First-principles data

SnC (P6<sub>3</sub>mc, No. 186) by PET-OMAD-S (machine-learned potential) => V/N 15.9 Å³/atom
ordered Sn<sub>0.5</sub>Ge<sub>0.5</sub>Se<sub>2</sub> (P-3m1, No. 164) by DFT (r2SCAN) (remark: doubtful: it includes the strain energy of another functional's geometry) => formation energy per atom -0.27 eV/atom
Ba<sub>3</sub>Zr<sub>3</sub>Sn<sub>2</sub>C<sub>2</sub> (P-4m2, No. 115) by PET-MAD-S 1.6 (machine-learned potential) (remark: without LO-TO splitting) => highest Γ-point phonon frequency 608 1/cm
Li<sub>3</sub>SbS<sub>4</sub> (I-43m, No. 217) by DFT (r2SCAN) => V/N 20.0 Å³/atom
hexagonal WO<sub>3</sub> (P6/mmm, No. 191), under biaxial strain of -2% in the (10-10) plane by DFT (PBEsol) => strain energy per atom 21.42 meV/atom, avg. in-plane stress (+ = tension) -11.12 GPa
Ti<sub>2</sub>NbVO<sub>8</sub> (Pmmm, No. 47) by DFT (r2SCAN) => net magnetization 0.14 μB/atom
C (R-3m, No. 166), +2% (0001) biaxial strain, out-of-plane dimension fixed by GFN1-xTB (tight binding) => strain energy per atom 30.23 meV/atom, avg. in-plane stress (+ = tension) 26.77 GPa
Cs<sub>2</sub>S<sub>3</sub> (Cmc2<sub>1</sub>, No. 36), +3.6% shear, axes [010] and [001] by DFT (PBEsol) => conduction-band effective mass 0.65 m_e